the aqueous cleavage of the Sn-O bond of Sn(CH3)(OH)2-OSn(OH)2CH3 (a cluster model of a tin-oxo resist) by Cl⁻, 3 further explicit waters, etchant at 1 mol/L, a path on which the metal first binds the new group by ωB97M-V/C-PCM//B3LYP-D4 (remark: this method missed its lab check; the change with temperature is unreliable; the metal has fewer neighbors than in many solids, so may react far more easily than its film; the metal may hold too few waters; ωB97M-V's barriers on metals are below measured ones; forms with a further bridge, which can be much lower, were left out) -> log₁₀(k_TST/s⁻¹) per bond (80 °C, [etchant] = 1 M) 8.3
low quartz (silica), (Hᵢ + V_O) complex, net spin 0 μB at charge +1 and 1 μB at charge 0 by DD-r²SCAN (remark: one charge is never the lowest (negative U)) -> donor level (+1/0) above E_v 6.89 eV, donor level (+1/0) below E_c 3.69 eV
zircon (ZrSiO₄), (P_Si + N_O) complex, charge -2, Cs symmetry by RPBE at r²SCAN's lattice -> length of the defect's P-N bond 1.576 Å
Mn substituting for Ru at the Σ9 (221)[1-10] symmetric tilt grain boundary in CsCl-type RuAl, substituting for Ru 2.9 Å from the boundary plane, one solute atom per 0.80 nm² by r2SCAN (remark: not checked against measurements) -> segregation energy E_seg (zero: solute substituting in bulk RuAl, negative: bound) -0.35 eV
N-substituted Si₃Ge (P-4m2, 1.56% of Ge atoms replaced, dopant density 1.9×10²⁰ cm⁻³), ordered alloy, periodic array of neutral dopants, at the undoped r2SCAN lattice, site symmetry m, no spin-orbit coupling by LAK on r²SCAN geometries (remark: not checked against measurements; another form is close in energy, and other methods may prefer it) -> energy of the conduction-band valley at fractional position 0.33 along the Γ→Z line relative to the conduction-band minimum, undoped host 0.156 eV
hydrogen-terminated germanium (110) with one Ge-H bond per top-layer atom, etch step (*Ge)(*GeH)2GeH + Br2(g) → (*GeH)2GeHBr + *GeBr (Br2 breaking the Ge-Ge back bond), 1.36 nm² cell by r²SCAN+rVV10 (remark: not checked against measurements) -> energy of the product state with respect to the non-interacting reactants -1.59 eV
gaseous Cu(PH3), name: (phosphine)copper by binary-encounter-Bethe (BEB) theory on G0W0 levels//ωB97X-D3(BJ) (remark: not checked against measurements) -> Maxwell-averaged electron ionisation rate coefficient ⟨σv⟩ at T_e = 2 eV 2.1e-15 m³/s, Maxwell-averaged electron ionisation rate coefficient ⟨σv⟩ at T_e = 3 eV 7.8e-15 m³/s, Maxwell-averaged electron ionisation rate coefficient ⟨σv⟩ at T_e = 5 eV 2.8e-14 m³/s, Maxwell-averaged electron ionisation rate coefficient ⟨σv⟩ at T_e = 10 eV 9.4e-14 m³/s
bare Mo(110), band of the symmetric Mo-N stretch of NH bonded to three Mo (one mode per cell) at the reacting site after the step NH2* → NH* + H* (earlier: NH2 is adsorbed alone), 1.1 nm² cell by PBEsol (remark: not checked against measurements; the product may have lower forms) -> infrared intensity per cell for polarization perpendicular to the surface 0.6 km/mol
bare Cu2O(111), Si atom (in ClH2Si; bonded to 2 H and Cl, and to O of the surface) of reacted SiH2Cl2 (split into ClH2Si (on Cu and O) and Cl (on Cu)), coverage 0.81 per nm² by r²SCAN+rVV10 (remark: another termination may be more stable; the surface is metastable, as it has a lower form; includes a rearrangement of the slab; other products may be lower) -> Si-H bond distance 1.47 Å, Si-Cl bond distance 2.18 Å, adsorbate–surface Si–O bond length 1.64 Å, Δz above the uppermost heavy atom of the adsorbate-free surface 1.5 Å
individual Pd adatom at the Ti(0001) B-step with triangular microfacets by r²SCAN+rVV10 (remark: this method missed its lab check on barriers) -> activation energy for adatom hopping along the foot of the step 0.083 eV, step-edge crossing barrier for a downward hop, referenced to the adatom at the upper edge 1.235 eV, push-out barrier for step descent, from the upper edge 0.328 eV
Si₄₀O₇₀ model of amorphous SiOₓ with x = 1.75, reaction Si-O + HBr → Si-Br + H-O of one molecule with one Si-O bond, at one 1.63 Å bond picked for a low transition state, with the attacked Si bonded to 3 O and 1 Si, and the leaving O to 2 Si at an angle of 129° to the bond by r²SCAN+rVV10 (remark: the glass is a bond-switching model) -> zero-point shift in the energy of the molecular precursor state at the bond (free gas and empty glass as reference) 0.04 eV, ΔE_ZPE for the reaction (starting from the free gas and the empty glass) 0.14 eV
Pca21-phase HfO₂ doped with 6.25% Al and 6.25% Gd (cation-site basis) and containing 3.12% compensating O vacancies (O-site basis), stress-free, one quasi-random Hf28Al2Gd2O62 cell by r2SCAN (remark: the polar phase is strongly distorted; the cell is held, and may deform if free) -> mean static k value at fixed strain 27.4, clamped static relative permittivity along a (long axis) 19.5, ε_b at fixed strain (static) 30.1, static dielectric constant parallel to the polarization axis c at constant strain 32.6
MoS₂/WS₂/MoS₂ van der Waals heterostructure with the bottom-to-top stacking sequence AbA/BcB/CbC, sites lettered from the bottom, anions in capitals, strained to a common lattice by optB86b-vdW (remark: not checked against measurements; this method probably binds layers somewhat too strongly) -> interlayer adhesion energy per interface 25.11 meV/Å²
aqueous-phase water attack that cleaves the Si-O bond of a low-k carbon-doped oxide model (the Si(CH₃)(OH)₂-OSiH₃ cluster), 4 further explicit waters, in pure water, associative path by LC-ωPBE-D3(BJ)/SMD//B3LYP-D4 (remark: this method missed its lab check) -> ΔG‡ at 25 °C (maximum rise in G from the reactants or any prior minimum) 101.3 kJ/mol, log10 of the pseudo-first-order Eyring rate constant per bond in s⁻¹ at 25 °C in pure water -5.0
Cu2Al3 (P-3m1), C at a vacancy of Cu near Cu on Al's site, replacing one 1a Al atom by r2SCAN (remark: may depend on the cell's size) -> relaxation volume V_rel calculated with a supercell of 180 lattice sites -4.9 Å³, d_min(defect–Al) 1.92 Å
amorphous InGaZnO_x (In/Ga/Zn molar ratio 1/4/1), O atom (neighbours Ga at 1.80 Å (which has 4 O), Ga at 2.03 Å (3 O), In at 2.11 Å (5 O); 3.17 Å from the defect) at an O vacancy (charge 0; the missing O was bonded to 1 In and 3 Ga; nearest metals Ga at 1.5 Å, Ga at 2.0 Å, Ga at 2.4 Å, In at 2.5 Å and Ga at 3.2 Å) by LAK on r²SCAN geometries (remark: such values missed their lab check; a learned potential made the glass) -> ¹⁷O QCC (C_Q) 5.08 MHz, electric-field-gradient (EFG) asymmetry η 0.20
OH-terminated amorphous InGaZnO₄ (6.9 OH nm⁻²), W atom (in F4W; bonded to 4 F, and to 2 O of the surface) of the adsorbed product of the step O-H* + O-WF5* → (O)2WF4* + HF (earlier: WF6 binds at O-H and loses F as HF), coverage 0.86 per nm² by r²SCAN+rVV10 (remark: one small patch, and a learned potential made the glass; the surface is metastable, as it has a lower form; the product may have lower forms) -> min. W-F bond distance 1.85 Å, d_max(W–F) 1.93 Å, shortest W(adsorbate)–O(surface) bond length 1.81 Å, longest W–O(surf) bond length 1.82 Å, Δz above the uppermost heavy atom of the adsorbate-free surface 0.1 Å
second intermediate in the aqueous oxidation of the Ge-Si bond of GeH2(OH)-SiH3 (a cluster model of SiGe) by H2O2 with HCl, 3 further explicit waters, etchant at 1 mol/L, its parts already together, multistep oxidation; at this point: with the bond broken and nothing in its place by B3LYP-D4/C-PCM -> Ge–Si distance to the leaving group 4.926 Å
SnO₂ (P42/mnm) heavily doped with I to 1.1×10²¹ cm⁻³ (2.08% substitution of O), periodic array of neutral dopants, at the undoped r2SCAN lattice, site symmetry m, no spin-orbit coupling by HSE06 on r²SCAN geometries (remark: this method missed its lab check; another form is close in energy, and other methods may prefer it) -> Burstein–Moss shift ΔE_BM (undoped host, rigid bands, same electron concentration) 1.510 eV, rigid-band conductivity effective mass of the pure host at the same free-electron density 0.386 m_0, bare plasma energy for the same number of electrons in the rigid bands of the undoped host 2.03 eV
Si (Fd-3m) with O on 3.12% of the Si sites (1.5×10²¹ cm⁻³), periodic array of neutral dopants, at the undoped r2SCAN lattice, site symmetry mm2 by r2SCAN (remark: the host is distorted throughout the cell) -> direction-averaged linear strain of the lattice at zero stress -0.680 %, (Δa/a)/N_dopant -4.39 Å³
amorphous InZnO_x (In/Zn = 1/3), O atom (bonded to 2 In and 3 Zn; to 1 In and 3 Zn without the defect; 3.27 Å from the defect) at an O vacancy (charge +2; the missing O was bonded to 1 In and 2 Zn; nearest metals Zn at 2.2 Å, In at 2.2 Å, Zn at 2.2 Å, Zn at 2.5 Å and Zn at 2.8 Å) by r2SCAN (remark: not checked against measurements; a learned potential made the glass; without the cell's charged background, about 0.2 eV higher per unit of positive charge; with the core hole its sign may differ) -> initial-state O 1s core-level binding energy shift relative to the O average in the defect-free film -0.01 eV, initial-state contribution to the O 1s binding energy shift, referenced to the same atom with no defect present -0.21 eV
reaction Ir(CH2CHCHCH2)(Cp)* → Ir(cyclo[CCHCHCHCH])(CH2CHCHCH2)* + H* on Ir(111) precovered with 5.6 CO per nm², 1.61 nm² cell by r²SCAN+rVV10//rev-vdW-DF2 (remark: the same calculation in rev-vdW-DF2 missed its lab check on clean surfaces' barriers; the barrier may be too low, as DFT didn't follow the whole path; any barrier to entering the layer is left out) -> apparent activation energy relative to the gas-phase reactant -1.04 eV
Ru(0001) surface with a 1/4 ML p(2×2) oxygen adlayer in hcp hollow sites, C atom (bonded to 2 H, N and C; one of 2 alike) of intact adsorbed SiH3(NEt2), coverage 0.99 per nm² by r²SCAN ΔSCF on r²SCAN+rVV10 geometries (remark: its lab check passed, but had no case like this; at best metastable, as a reacted form is lower; the hole is probably overscreened in this small cell) -> C 1s BE (vs. E_F, one-point calibration to experiment) 285.63 eV
an extra In atom in amorphous CaMgSi2O6, mean over cells' lowest sites by DD-PBE0 on r²SCAN geometries (remark: not checked against measurements; a learned potential made the glass) -> transition level (+3/+1) above E_v 4.28 eV, donor level (+1/0) above E_v 6.00 eV
amorphous InGaZnO_x (In/Ga/Zn molar ratio 5/1/6), O atom (bonded to 1 In and 3 Zn; 2.11 Å from the defect) at interstitial H (charge +1; as a hydroxyl; nearest metals Zn at 2.5 Å, Zn at 2.5 Å, Zn at 2.5 Å, Zn at 2.6 Å and Zn at 2.8 Å) by LAK on r²SCAN geometries (remark: such values missed their lab check; a learned potential made the glass; includes a lasting rearrangement of the glass) -> ¹⁷O QCC (C_Q) -2.03 MHz
individual Br atom on an unsupported graphene layer without defects by r²SCAN+rVV10 (remark: bonds of the sheet break open; the atom probably desorbs more easily than it passes) -> zero-point energy correction to the permeation barrier from the adsorption site 0.01 eV
AbC CbA-stacked bilayer MgBr₂ with antiparallel layer orientation, sites lettered from the bottom, anions in capitals by LDA (remark: not checked against measurements) -> total energy relative to the AbC AcB stacking 41.39 meV per unit cell, spacing of the atomic planes bounding the van der Waals gap 3.756 Å
H interstitial in 1:1:2 (In:Ga:Zn) amorphous In-Ga-Zn oxide, mean over sites by DD-PBE0 + transition-state theory with r²SCAN prefactors (remark: a learned potential made the glass; not checked against measurements; leaves out hops that are too fast for the theory, which lowers the mean) -> log10(k/s⁻¹) for the lowest-barrier proton transfer between O atoms at 400 °C, q = +1 8.0
Ni(CH₂CHCH₂)_ads + H_ads -> Ni_ads + CH₃CHCH₂_ads on NiAl(100) (Al-terminated) by RPBE//rev-vdW-DF2 (remark: this method puts whole depositions too far uphill) -> reaction energy with each species adsorbed separately 0.04 eV
Ru(0001)/w-AlN(0001)/Ru(0001) junction in short circuit, 8 cation planes thick, hcp Ru strained to fit the film, abrupt single-domain model, with 1/3 H added for each outermost cation at its top interface, polarized away from the top interface by PBEsol on r²SCAN+rVV10 geometries (remark: not checked against measurements; sensitive to the k-mesh) -> electric field in the film perpendicular to the interfaces (positive in the polarisation direction) 0.9 MV/cm
hydrogen-covered germanium (001) 2×1 surface, reaction Cl(g) + H* → HCl(g) (abstraction by a radical) at a surface Sn atom next to Ge, 2.56 nm² cell by r²SCAN+rVV10 -> zero-point correction to ΔE_rxn, from the separated reactants to the separated products 0.01 eV
amorphous In-Ga oxide (In:Ga = 1:5), O atom (of a hydroxyl; neighbours Ga at 2.00 Å (which has 5 O), In at 2.23 Å (6 O), Ga at 2.26 Å (6 O); H at 0.981 Å; 0.98 Å from the defect) at interstitial H (charge +1; as a hydroxyl; nearest metals Ga at 2.4 Å, Ga at 2.6 Å, Ga at 2.7 Å, In at 2.8 Å and In at 2.9 Å) by HSE06 on r²SCAN geometries (remark: such values missed their lab check; a learned potential made the glass) -> ¹⁷O QCC (C_Q) -5.12 MHz, electric-field-gradient (EFG) asymmetry η 0.64